Simulation summary

compound & symmetry & case & experiment & theory & remark & calculated energy gap [eV] \\
\hline
MgSe$_5$Zn$_4$ & I$\bar{4}$m2, tetragonal & - & - & LDA & - & 1.58 \\
Hg3Zn5S5Se3 & P3m1 & +2.4% biaxial strain in the (0001) plane, other dimensions held & - & SCAN0 & - & 1.55 \\
CPSb$_2$Ti$_4$ & P$\bar{3}$m1, trigonal & - & - & OFR2 & - & 0.00 \\
AlGaN$_2$ & R$\bar{3}$m, rhombohedral & [0001] axis strained uniaxially by +2.25% & - & B1WC & - & 3.03 \\
hexagonal Nd$_{2}$AuZnSi$_{2}$ & No. 187 & - & - & HSE03 & doubtful: the cell isn't fully relaxed & 0.00 \\
zincblende CdSe & - & biaxially strained by +1.2% in the (110) plane & unstrained CdSe (zincblende, F-43m): band gap 1.7 eV (300 K) & HSE06 & - & 1.41 \\
Br$_5$In$_2$K$_3$ & I4/mmm, tetragonal & applied [110]–[001] shear of +2.25% & - & BLYP & - & 2.22 \\
Ba$_4$O$_{10}$Zr$_3$ & I4/mmm, tetragonal & - & - & mTASK & - & 4.67 \\
GeMgPdSnSr & C222$_1$, orthorhombic & - & - & r2SCAN & - & 0.00 \\
InMgPt$_2$ & I4/mmm, tetragonal & - & - & vdW-DF3-opt1 & - & 0.00 \\
As$_6$Ga$_5$In$_3$P$_2$ & R3m, rhombohedral & (0001)-plane biaxial strain: +1.6%, cell clamped out of plane & - & HSE06 & - & 0.52 \\
Co$_2$NiP$_6$Si$_3$ & C2, monoclinic & biaxially strained by -1.2% in the (010) plane & - & HSE06 & doubtful & 0.27 \\
Sr4Br3Cl5 & Pm & +3.6% shear strain between [100] and [010] & - & HSE06 & - & 6.17 \\
CdMgSSe & P4/mmm, tetragonal & - & - & LDA & - & 0.00 \\
Al$_3$BN$_3$P & P3m1, trigonal & - & - & HSE06 & - & 2.40 \\
Ge$_7$Si & P$\bar{4}$m2, tetragonal & -3% strain along the [110] axis, no transverse cell relaxation & - & rMGGAC & doubtful: the run may have ended in a false, metastable or unconverged electronic or spin state & 0.69 \\
SiSn & Amm2, orthorhombic & - & - & HSE06 & - & 0.62 \\
AsNi$_5$Si & P4/mmm, tetragonal & - & - & HSE03 & - & 0.00 \\
KO$_2$Sc & P6$_3$/mmc, hexagonal & - & - & HSE06 & - & 5.48 \\
AuLaSe$_2$ & Pnnm, orthorhombic & (010)-plane biaxial strain: -4.5%, cell clamped out of plane & - & HSE06 & - & 1.90 \\
O$_2$Si & Pnma, orthorhombic & - & O2Si (quartz, P3121): band gap 9.0 eV (approximate) & DD-PBE0 & - & 9.75 \\
VFe4AlGe2 & R-3m & on the lattice of VFe4AlSi2 & - & PBEsol & doubtful: the gap is so narrow that the bands may be crossed or inverted & 0.04 \\
LaO$_4$Y & P1, triclinic & (010)-plane biaxial strain: +4.5%, cell clamped out of plane & - & HSE06 & - & 4.30 \\
BiBr$_3$ & C2/m, monoclinic & - & - & evGW0@r2SCAN & - & 4.21 \\
TiMn2Ga & Fm-3m & +2.4% biaxial strain in the (001) plane, other dimensions held & - & PBEsol & doubtful & 0.00 \\
Hf2Ti2CN3 & Pmmm & - & - & LDA & - & 0.00 \\
CrNb$_6$ & C2/m, monoclinic & +1% strain along the [100] axis, no transverse cell relaxation & - & r2SCAN+rVV10 & - & 0.00 \\
CsH$_4$K$_3$O$_4$ & P1, triclinic & - & - & r2SCAN & - & 4.27 \\
BBeZn & F$\bar{4}$3m, cubic & - & - & HISS & - & 0.00 \\
Hf$_5$Zn & P4/mmm, tetragonal & - & - & HSEsol & - & 0.00 \\
GeSiSn$_2$ & P3m1, trigonal & biaxially strained by +0.75% in the (11$\bar{2}$0) plane & - & HSE12s & - & 0.00 \\
anti-ThCr2Si2-type BiGd$_2$O$_2$ & - & biaxially strained by +2% in the (001) plane & - & HSE06 & - & 0.00 \\